Simulation summary

trigonal AlB₂As₃ in P3̄m1, trigonal / PBE+D3(BJ) / length of lattice vector a: 3.362 Å / c-axis lattice parameter: 19.78 Å / crystallographic density D_x: 4.689 g/cm3 / mean nearest-neighbor separation: 2.082 Å / smallest first-neighbour distance of aluminum: 2.117 Å / longest Al bond length in the first coordination shell: 2.117 Å
trigonal Al₁₀WTi in P312, trigonal / DFT (PBE) / theoretical electronic band gap: 0.0 eV
orthorhombic Hf₂ZrO₆ in C222, orthorhombic, at the lattice parameters of GeHf₂O₆ / DFT (PBEsol) (remark: without LO-TO splitting) / ω_max(Γ): 1041 cm-1
tetragonal ordered Ta₀.₅Nb₀.₅Ir in P4/mmm, tetragonal, +1.6% equibiaxial strain in (001) / DFT (PBE) / DOS near E_F (about ±0.2 eV): 0.800 states/eV per atom
rhombohedral HfSSe in R3m, rhombohedral / r2SCAN+rVV10 / polycrystalline shear modulus in the Voigt-Reuss-Hill approximation: 21.87 GPa / Hill Young's modulus E_H: 55.63 GPa / C11: 149.9 GPa / C12: 52.83 GPa / C13: 7.22 GPa
orthorhombic Nb₂O₅ in Pmm2, orthorhombic / DFT (PBEsol) / theoretical electronic band gap: 1.4 eV [expt.: Nb2O5 (phase not stated): band gap = 3.4 eV (n-type)]
V2Ir3Cu3 in P-4m2 / BLYP / DOS near E_F (about ±0.2 eV): 0.844 states/eV per atom / spin polarization P close to the Fermi level: 50.23 % / max. atomic spin moment m_s: 1.078 μ_B
hexagonal InBN₂ in P6̄m2, hexagonal / DFT-LDA / DOS near E_F (about ±0.4 eV): 0.301 states/eV per atom